Calculated properties

HBr precursor or reactant on a dried a-SiO2 film surface with strained, exposed Si and 1.4 free OH/nm², molecularly adsorbed at 0.69 per nm² / r2SCAN+rVV10 (remark: one small patch, and a learned potential made the glass; the surface is metastable, as it has a lower form) / minimum H-bond length, adsorbate Br-H···O (H···acceptor distance) 1.62 angstrom / largest change in Br-H bond length on adsorption 0.060 angstrom
amorphous 2:2:1 indium-gallium-zinc oxide, In atom (bonded to 6 O at 2.09 to 2.40 Å), pristine, quenched model 4 / HSE06 on r2SCAN geometries (remark: such values missed their lab check, which had only other elements; a learned potential made the glass) / indium-115 quadrupolar coupling C_Q 367 MHz
ZrGa (space group I41/amd), r2SCAN structure / r2SCAN + Boltzmann transport with a constant mean free path (remark: not checked against measurements) / orbital MR (B ⊥ I, Bλ = 100 T nm, three-axis average) 1.0 % / orbital MR (B ⊥ I, Bλ = 1000 T nm, three-axis average) 41 % / longitudinal orbital MR ratio [ρ(B) − ρ(0)]/ρ(0) at Bℓ = 100 T nm, three-axis mean 0.35 % / longitudinal orbital MR ratio [ρ(B) − ρ(0)]/ρ(0) at Bℓ = 1000 T nm, three-axis mean 11 %
freestanding Hf0.5Zr0.5O2 membrane with (100) faces and 6 cation layers, derived from the antipolar orthorhombic Pbca polymorph, indexing basis (a, b, c) = (10.0, 5.2, 5.1) Å, interleaved Hf and Zr planes, ε∥ = -3% (biaxial), both faces bare / r2SCAN+rVV10 (remark: not checked against measurements; it may have no barrier to the lower form; only metastable) / effective co-ordination number of cation layer 1, counting inwards from each face and averaging the two 4.95 / effective co-ordination number of cation layer 2, counting inwards from each face and averaging the two 5.8 / effective co-ordination number of cation layer 3, counting inwards from each face and averaging the two 6.9